DFT results

## H-saturated Si(100)-2×1 (two H per dimer, one on each Si), band of the skeletal bend at N bonded to two C and Hf (mixed with the symmetric N-C stretch of CH2 bonded to C and N; rock of CH3 bonded to C; the highest in wavenumber of 3 such; one mode per cell) at the reacting site after the step Si-H* + Hf(NEt2)4 → Si-Hf(NEt2)3* + HNEt2, A_cell = 1.2 nm²
r²SCAN+rVV10 results
remark: the product may have lower forms
contribution of the assigned motion to the band: 21 %

## magnesium monoxide, Sc at the Mg position, charge +1, atom: Mg with 6 O at 2.07 to 2.14 Å, 3.0 Å from the defect
r2SCAN results
ground-state q_Bader(Mg): 1.67 e
change in Mg Bader charge relative to the perfect crystal: 0.00 e

## gallium monoarsenide, defect pair of Be at the Ga position and a vacancy on the Ga sublattice, N↑ − N↓ equivalent to 3 μB at q = -1 and 2 μB at q = -2, higher-lying local minimum at q = -1
DD-r²SCAN results
remark: the spin is unsure; the pair isn't bound at some charges
ΔQ (-1/-2): 2.97 amu^½ Å
ΔR_max between charge states -1 and -2: 0.19 angstrom

## CH3-precovered Ru(0001) (5.9 CH3 per nm²) with adsorbed O3, lateral cell area: 1.02 nm²
optB88-vdW//rev-vdW-DF2 results
remark: the same calculation in rev-vdW-DF2 missed its lab check on clean surfaces; includes a transfer of charge that depends on the cell, and is probably overstated; an adsorbed state may be short-lived; only a state on top of the layer, and a chemisorbed one may have been missed; it may split as it lands
ΔE_ads (negative for stable adsorption): -1.02 eV